| Compound | System | Functional | Remark | Nearest surface Mo distance from adsorbate C [Å] | Nearest surface Mo distance from adsorbate N [Å] | d(C–N) in the adsorbate [Å] |
|---|---|---|---|---|---|---|
| adsorbed CN on Mo(321) with preadsorbed C at 9.0 atoms/nm² | in-plane cell area 1.11 nm² | rev-vdW-DF2 | the surface itself rearranges; the layer rearranges into a higher form than its reference, and a lower one may exist; the search may have missed a lower arrangement of the layer; may include a further rebuilding of the surface | 2.09 | 2.16 | 1.25 |